Computed values

1. GaIn6P5As2 [I4mm]: r²SCAN (remark: doubtful: the average over energy may be far from the value at the Fermi level itself, and can even change the other way) N(E) within ~0.4 eV of EF 0.408 states/eV per atom
2. SiGe [R3m], +1.6% (0001) biaxial strain: PBE (remark: doubtful: the gap is so narrow that the bands may be crossed or inverted) computed Eg^dir 0.459 eV